[RPBE on r²SCAN geometries] bare (-111)-oriented monoclinic HfO2 surface, one impact of a neutral 50 eV Ne atom, incident along the normal, aimed at a point 0.1 Å from the highest Hf atom, on a line that passes 1.69 Å from O at the top and 0.10 Å from Hf 0.9 Å below the top, slab at 0 K (remark: not checked against measurements; the pseudopotentials make the closest collision's repulsion too high; one trajectory, not a mean; too near zero to tell its sign): energy of the relaxed post-impact slab and all outgoing species at rest, relative to the initial slab plus the isolated projectile = -0.04 eV
[r²SCAN+rVV10 on r²SCAN geometries] Si(100)-(2×1) surface with all dimers doubly occupied by Cl (one per dimer atom), one impact of a neutral 50 eV Ar atom, incident along the normal, aimed at a point 0.1 Å from the highest atom, which is Cl, on a line that passes 0.10 Å from Cl 1.9 Å above the top and 0.67 Å from Si at the top, slab at 0 K (remark: not checked against measurements; one trajectory, not a mean): energy of the relaxed post-impact slab and all outgoing species at rest, relative to the initial slab plus the isolated projectile = 9.68 eV